| formula | symmetry | system | functional | longitudinal modulus M passed to AMSET [GPa] |
|---|---|---|---|---|
| La2SbH3 | P-3m1, #164 | temperature: 300, bands: hse06, carriers: holes, doping: 19 | strained cells' stresses (r2SCAN) | 112 |
| Li6MgO4 | P42/nmc | temperature: 300, bands: hse06, carriers: holes, doping: 19 | strained cells' stresses (r2SCAN) | 182 |
| ZnBe2S3 (zinc beryllium sulfide) | Cc, #9 | - | strained cells' stresses (r2SCAN) | 164 |
| rhombohedral beta-CuSCN | - | temperature: 300, bands: hse06, carriers: holes, doping: 19 | strained cells' stresses (r2SCAN) | 75 |
| PtI2 | P21/c | temperature: 300, carriers: electrons, doping: 19 | strained cells' stresses (r2SCAN+D4) | 28 |
| Tm2O2S | P-3m1, #164 | - | strained cells' stresses (PBEsol) | 240 |
| Be3PdS4 (beryllium palladium sulfide) | P4_2/mmc, #131 | temperature: 300, bands: hse06, carriers: holes, doping: 19 | strained cells' stresses (r2SCAN) | 162 |
| LiSbTe2 | R-3m | temperature: 600, carriers: holes, doping: 19 | strained cells' stresses (r2SCAN+rVV10) | 69 |